First-principles data

formula & symmetry & system & method & remark & result \\
\hline
C1 N1 Ti2 & I41/amd & bound H–vacancy pair, with the vacancy on the C site,, H coordinated to 6 Ti, one N atom shifted from its own site onto the C sublattice & r2SCAN+rVV10 on rescaled r2SCAN geometries & not checked against measurements; the lone vacancy reconstructs, with one N atom moved from its own site to a site of C & binding energy of interstitial hydrogen to the vacancy excluding ZPE (positive for attraction) 2.20 eV; H–vacancy binding energy (relative to interstitial H, positive for attraction, with r2SCAN ZPE correction) 2.36 eV \\
N1 Ta1 & P-6m2 & bound H–vacancy pair, with the vacancy on the N site,, H with 6 Ta and 2 N neighbors & r²SCAN & not checked against measurements & binding energy of interstitial hydrogen to the vacancy excluding ZPE (positive for attraction) 0.45 eV; interstitial H–vacancy binding energy including zero-point energy (positive = attractive) 0.65 eV \\
Si2 Ti1 & Fddd & bound H–vacancy pair, with the vacancy on the Si site,, H with 1 Si and 2 Ti neighbors & PBEsol on rescaled r2SCAN geometries & not checked against measurements & binding energy of interstitial hydrogen to the vacancy excluding ZPE (positive for attraction) 0.73 eV; H–vacancy binding energy (relative to interstitial H, positive for attraction, with r2SCAN ZPE correction) 0.77 eV \\